Calculated properties

optB86b-vdW run on hafnium zirconium cobalt silicide (HfZrCoSi₂) in I-4m2 (remark: doubtful: it includes the strain energy of another functional's geometry) finished: E_f = -0.48 eV/atom
MS0 run on radium calcium tungsten oxide (Ra₂CaWO₆) in Fm-3m (remark: doubtful: it includes the strain energy of another functional's geometry) finished: E_f = -2.90 eV/atom